Computed values

Calculations on Ni on an interstitial site at the Shockley partial with a 90° angle between Burgers vector and dislocation line in silicon (Si) [No. 227] (Burgers vector 1/6⟨112⟩, line along ⟨110⟩, glide plane (111), core structure: glide set, with the double-period reconstruction, one defect per 15.4 Å of line) with r2SCAN meta-GGA (remark: this method missed its lab check) yield a dislocation binding energy of the defect with charge 0, positive if attractive of 0.63 eV.